chromium(III) selenide (Cr₂Se₃) (P3̄1c), Zn dopant on a Cr site (Zn_Cr) (site 2 of 3), site fraction 1/16; optB86b-vdW (remark: doubtful: the average over energy may be far from the value at the Fermi level itself, and can even change the other way); degree of spin polarisation around E_F 79.20 %
VIrRh2 (P4/mmm); rev-vdW-DF2; DOS near E_F (about ±0.4 eV) 0.711 states/eV per atom